Computed values

With r²SCAN, we obtain for a substitutional hafnium impurity at the zirconium site (Hf_Zr) in MgZr₂ (space group C2/m, No. 12) (1 in every 24 substituted) a lattice constant a of 5.600 Å, a length of lattice vector b of 3.237 Å, a lattice parameter c of 7.992 Å, an avg. dopant–NN distance (12 neighbors) of 3.188 Å and a relative change in volume per atom of -0.152 %.
With r²SCAN, we obtain for Sc₃ZrSn₂N₂ (space group P3m1, No. 156) a lattice constant a of 3.292 Å and a lattice parameter c of 14.49 Å.